DFT results

Formula & Symmetry & Case & Method & Remark & Result \\
\hline
W substituting for Sc at the coincidence interface of Al$_3$Sc(111) with two sheets of graphene & - & solute coverage of one atom per 0.87 nm², surface unit cells matched 3:16, relative rotation 30°, 1.8% and 1.8% strain on graphene & r2SCAN+rVV10 & not checked against measurements; an idealized interface, with no sites tried inside the graphene & free-surface segregation energy from a substitutional site in bulk Al3Sc (negative if bound) (solute on the Al3Sc fracture surface) -1.09 eV \\
gallium arsenide & F$\bar{4}$3m, no. 216 & ordered alloy with Mn substituting for 1 of 8 Ga atoms, electrically neutral F$\bar{4}$3m cell of Ga$_7$MnAs$_8$, shear loading along [11$\bar{2}$] on (111), fully relaxed apart from the imposed shear & r²SCAN & - & strain normal to the plane (at 35.9% shear strain) -1.0 %; strain normal to the plane (at 36.8% shear strain) -1.0 %; strain normal to the plane (at 38.5% shear strain) -1.0 % \\
wurtzite GaN & P63mc & Mg on Ga's site next to Zn on Ga's site, charge 0, spin 1, about Cs symmetry, nucleus: Ga with 4 N at 1.94 to 1.95 Å, 4.91 Å from the atom with the most spin, mean of 2 alike & HSE & probably depends on the cell's size; the isotropic part lacks core polarization & principal ⁶⁹Ga hyperfine value (smallest in size) -20.2 MHz; principal ⁶⁹Ga hyperfine value (middle in size) -22.9 MHz; principal ⁶⁹Ga hyperfine value (largest in size) -23.6 MHz \\
hydroxylated wurtzite ZnO(10-10), with 3.0 terminal OH, 3.0 bridging OH and 3.0 H2O per nm² & - & etch step *Zn + *OH + HF(g) + HF(g) → *Zn-F + HF(g) + H2O(g) (HF turning OH into H2O, with a second HF as the proton's relay), 1.34 nm² supercell & HSE06-D3(BJ)//r2SCAN+rVV10 & not checked against measurements; a barrierless path may exist; a higher saddle may lie on the way; the saddle covers only a later part of the step & activation barrier (from the start of the path) 0.09 eV; transition-state energy (relative to the separated reactants) -1.34 eV; overall barrier (largest rise from any state to a later one, desorption included) 1.30 eV \\
NiSi & Pnma & free-standing 1.11 nm thick (001) film, 16 atomic layers, both faces Si-terminated and cut 0.59 Å above the next Ni layer, with 5.9 Cl atoms/nm² adsorbed in an ordered layer on the top face, 300 K, current along [010] & r²SCAN & not checked against measurements & ballistic conductance per width 8.32 G₀/nm; ballistic conductance per cross-sectional area 0.578 ×10¹⁵ S/m²; ratio to the bulk's ballistic conductance per area 1.02; ratio to the bulk's conductivity (at the same constant relaxation time) 0.848; ratio to the clean film's ballistic conductance (along the same crystal direction) 1.11 \\
silicon-I & - & Co interstitial defect, net charge: +1, number of unpaired electrons: 2 & HSE & - & distance from Co to Si (the 4 nearest Si) 2.42 Å; stretching force constant between Co and Si (the 4 nearest Si) 2.8 eV/Å²; distance from Co to Si (the 5th to 10th nearest Si) 2.73 Å; stretching force constant between Co and Si (the 5th to 10th nearest Si) 1.2 eV/Å² \\
sapphire (aluminum oxide) & - & pair made of a C substitutional on Al and a C substitutional on Al, charge +3, spin 1/2, about C1 symmetry, nucleus: Al with 5 O at 1.82 to 1.99 Å, 1.99 Å from the atom with the most spin & DD-PBE0 on HSE06 geometries & the isotropic part lacks core polarization & isotropic ²⁷Al hyperfine coupling a -13.5 MHz; axial ²⁷Al hyperfine coupling b (A∥ = a + 2b) 1.05 MHz \\
rutile germania & - & pair made of a F substitutional on O and a N substitutional on O, charge +1, spin 1/2, about C2v symmetry, nucleus: Ge with 4 O at 1.81 to 1.89 Å, 1 N at 1.89 Å and 1 F at 2.07 Å, 1.89 Å from the atom with the most spin, mean of 2 alike & DD-PBE0 on HSE06 geometries & - & quadrupole coupling eQVzz/h of ⁷³Ge 44.6 MHz; net spin on the atom (in its Voronoi cell) -0.008 electrons \\